Calculated properties

With optB86b-vdW on r2SCAN geometries, we obtain for Y migration by the vacancy mechanism in Ru2Al3 (space group I4/mmm) (on Al's site, paired with a vacancy of Al) (remark: the same calculation in r2SCAN missed its lab check; an upper bound) an Ea for diffusion at constant cv of 1.27 eV.
Calculations on Na migration by the vacancy mechanism in TaN (space group P-62m) (on Ta's site, paired with a vacancy of Ta) with r²SCAN (remark: this method missed its lab check; may not be converged with the cell's size) yield an Ea for diffusion at constant cv of 4.55 eV.
With optB86b-vdW on r2SCAN geometries, we obtain for manganese diffusing by the vacancy mechanism in TiB2 (space group P6/mmm, hexagonal) (Ti-site substitutional–vacancy pair, vacancy also on the Ti site) (remark: the same calculation in r2SCAN missed its lab check; may not be converged with the cell's size) an Ea for diffusion at constant cv of 5.17 eV.
With PBEsol on r2SCAN geometries, we obtain for lanthanum diffusing by the vacancy mechanism in RuSi (space group Pm-3m, cubic) (Si-site substitutional–vacancy pair, vacancy also on the Si site) (remark: the same calculation in r2SCAN missed its lab check) an Ea for diffusion at constant cv of 1.58 eV.
Calculations on Ga migration by the vacancy mechanism in OsAl (space group Pm-3m) (on Al's site, paired with a vacancy of Al) with optB86b-vdW on r2SCAN geometries (remark: the same calculation in r2SCAN missed its lab check; an upper bound) yield an Ea for diffusion at constant cv of 3.41 eV.
With PBEsol on r2SCAN geometries, we obtain for indium diffusing by the vacancy mechanism in AlRu (space group Pm-3m, cubic) (Al-site substitutional–vacancy pair, vacancy also on the Al site) (remark: the same calculation in r2SCAN missed its lab check; a structure wasn't relaxed in its final electronic state; an upper bound; the vacancy wasn't relaxed in its final electronic state) an Ea for diffusion at constant cv of 3.03 eV.
Calculations on zirconium diffusing by the vacancy mechanism in AlMo3 (space group Pm-3n, cubic) (Mo-site substitutional–vacancy pair, vacancy also on the Mo site) with optB86b-vdW on r2SCAN geometries (remark: the same calculation in r2SCAN missed its lab check; an upper bound) yield an Ea for diffusion at constant cv of 3.17 eV.
Calculations on vanadium diffusing by the vacancy mechanism in HfB2 (space group P6/mmm, hexagonal) (Hf-site substitutional–vacancy pair, vacancy also on the Hf site) with optB86b-vdW on r2SCAN geometries (remark: the same calculation in r2SCAN missed its lab check; may not be converged with the cell's size) yield an Ea for diffusion at constant cv of 5.63 eV.